Calculated properties

According to DD-RSH-CAM, Li10Zn4O9 (space group P4_2/nmc, #137) ((001) plane strained biaxially by +0.5%) has a calculated band gap of 6.13 eV. According to HSE, SnMo3SSe7 (space group P3m1) has a calculated band gap of 0.00 eV. According to vdW-DF3-opt2, Al6Si5 (space group R-3c, #167) (at 10 GPa) has a calculated band gap of 0.43 eV. According to r2SCAN+rVV10, Mn2Co3NiAu2N (space group Fmm2) (-2.25% biaxial strain in the (001) plane, other dimensions held) has a calculated band gap of 0.00 eV. At the OFR2 level, HfFeBC (space group P4/nmm, #129) ((001) plane strained biaxially by +4.5%) (remark: not the ground state) shows a calculated band gap of 0.00 eV. At the GGA-PBEsol level, Ru4Ni5Pt (space group Amm2, #38) (lattice parameters set to Co4Ni5Pt values) shows a calculated band gap of 0.00 eV. At the r²SCAN level, Ta3Ir2PdGaAlIn (space group Pm) shows a calculated band gap of 0.00 eV. According to HSE, W3MoO12 (space group I4mm, #107) has a calculated band gap of 1.44 eV. At the r²SCAN level, RhNi2Sn (space group P4/mmm, #123) shows a calculated band gap of 0.00 eV. At the evGW0@r2SCAN level, W2MoSe6 (space group P-6m2, #187) shows a calculated band gap of 1.51 eV. At the HSE level, Ti3Pt3Si2Ge (space group P-6, #174) shows a calculated band gap of 0.00 eV. At the GGA-PBEsol level, Y2Cr2C3 (space group C2/m) (-2% biaxial strain in the (001) plane) shows a calculated band gap of 0.00 eV.